DFT results

When a neutral Hf vacancy in Hf2ZnC (R-3m) (28-atom cell) is calculated with r2SCAN-L, the electronic DOS in a window of about ±0.4 eV centered on the Fermi energy is 0.440 states/eV per atom.
We ran HSE06 hybrid DFT on TiTaWMo (F-43m) and found that its electronic DOS in a window of about ±0.4 eV centered on the Fermi energy is 0.988 states/eV per atom.
We ran r2SCAN+rVV10 on a neutral Fe vacancy (site 2 of 3) in ScFe12 (Immm) (26-atom cell) and found that its electronic DOS in a window of about ±0.4 eV centered on the Fermi energy is 0.666 states/eV per atom, its spin polarization around the Fermi energy is -51.80 %, its net spin magnetic moment per cell is 58.99 μB and its max. atomic spin moment m_s is 3.226 μB.
We ran AM05 on Hf_{Zr} in Zr2V3Mn (R-3m) (1/8 substitution) and found that its electronic DOS in a window of about ±0.4 eV centered on the Fermi energy is 1.112 states/eV per atom.
When Pb_{Sn} in WSnS2Se2 (P-6m2) (1/4 substitution) is calculated with optB88-vdW, the electronic DOS in a window of about ±0.4 eV centered on the Fermi energy is 0.406 states/eV per atom.
When a vanadium-for-Nb substitution (site 2 of 2) in TaNb2N3 (Imm2) (1/8 substitution) is calculated with r2SCAN meta-GGA, the electronic DOS in a window of about ±0.4 eV centered on the Fermi energy is 0.107 states/eV per atom.
When Ba_{Hf} in dihafnium silicide (I4/mcm) (1/16 substitution) is calculated with BLYP, the electronic DOS in a window of about ±0.4 eV centered on the Fermi energy is 0.599 states/eV per atom.
When La2Al4SnSi3 (Amm2) is calculated with mBEEF, the electronic DOS in a window of about ±0.4 eV centered on the Fermi energy is 0.510 states/eV per atom and the energy of mixing ΔE_mix (reference states: LaAl2Si2 and LaAl2Sn2, both in space group I4/mmm) is 19.53 meV/atom.
We ran GGA-PBEsol on neutral V_{Co} in CoCrP2 (Pmc2_1) (32-atom simulation cell) and found that its electronic DOS in a window of about ±0.4 eV centered on the Fermi energy is 0.672 states/eV per atom, its spin polarization around the Fermi energy is -4.14 %, its net spin magnetic moment per cell is 5.435 μB and its max. atomic spin moment m_s is 0.746 μB.
When neutral V_{Al} (site 2 of 3) in Sr2Pt3AgAl4 (P-4m2) (30-atom simulation cell) is calculated with r2SCAN meta-GGA, the electronic DOS in a window of about ±0.4 eV centered on the Fermi energy is 0.481 states/eV per atom.
When fluorite-type gold dialuminide is calculated with TM, the electronic DOS in a window of about ±0.4 eV centered on the Fermi energy is 0.301 states/eV per atom.
We ran GGA-PBEsol on Hf2Zn3Ga (Fmmm) and found that its electronic DOS in a window of about ±0.4 eV centered on the Fermi energy is 0.448 states/eV per atom.
When neutral Ti_{Pt} in Ti3PtSi4 (Pm) (32-atom simulation cell) is calculated with r2SCAN+SOC, the electronic DOS in a window of about ±0.4 eV centered on the Fermi energy is 0.531 states/eV per atom.
When TiNbCo2Cu (Pmc21) is calculated with HSEsol, the electronic DOS in a window of about ±0.4 eV centered on the Fermi energy is 0.492 states/eV per atom.
When neutral V_{Mn} (site 3 of 4) in Mn7InN2 (P4/mmm) (40-atom simulation cell) is calculated with r2SCAN meta-GGA, the electronic DOS in a window of about ±0.4 eV centered on the Fermi energy is 0.537 states/eV per atom, the spin polarization around the Fermi energy is -49.96 %, the net spin magnetic moment per cell is 93.61 μB and the max. atomic spin moment m_s is 3.779 μB.
When TaNb5Al7 (R3m) is calculated with GGA-PBEsol, the electronic DOS in a window of about ±0.4 eV centered on the Fermi energy is 0.595 states/eV per atom and the energy of mixing ΔE_mix (reference states: Ta6Al7 and Nb6Al7, both in space group R-3m) is 2.250 meV/atom.
We ran r2SCAN+rVV10 on neutral V_{Ni} in NiCu2Si (I-4m2) (32-atom simulation cell) and found that its electronic DOS in a window of about ±0.4 eV centered on the Fermi energy is 0.385 states/eV per atom.
When Ta_{Sc} in ScZrGa4 (Imm2) (12.5% Ta-doped) is calculated with GGA-PBEsol, the electronic DOS in a window of about ±0.4 eV centered on the Fermi energy is 0.369 states/eV per atom.
When F_{N} in Ti2ZnN MAX phase (1/8 substitution) is calculated with GGA-PBEsol, the electronic DOS in a window of about ±0.4 eV centered on the Fermi energy is 0.543 states/eV per atom.
We ran HSE06 hybrid DFT on As_{N} (site 1 of 2) in Ta4CN3 (P-6m2) (1/12 substitution) and found that its electronic DOS in a window of about ±0.4 eV centered on the Fermi energy is 0.282 states/eV per atom.
When In substituting for Sn in Rh3Sn (Pm-3m) (1 in 8) is calculated with r2SCAN+SOC, the electronic DOS in a window of about ±0.4 eV centered on the Fermi energy is 0.986 states/eV per atom.
When Fe5Co6Si (Immm) is calculated with HSE12s, the electronic DOS in a window of about ±0.4 eV centered on the Fermi energy is 0.123 states/eV per atom, the spin polarization around the Fermi energy is 58.28 % and the max. atomic spin moment m_s is 3.436 μB.
We ran GGA-PBEsol on Mn_{Sn} in Ti5Sn3 (P6_3/mcm) (1/12 substitution) and found that its electronic DOS in a window of about ±0.4 eV centered on the Fermi energy is 0.933 states/eV per atom.
When Cr_{W} in Ti3WAl2 (P4/mmm) (1/4 substitution) is calculated with GGA-PBEsol, the electronic DOS in a window of about ±0.4 eV centered on the Fermi energy is 0.725 states/eV per atom.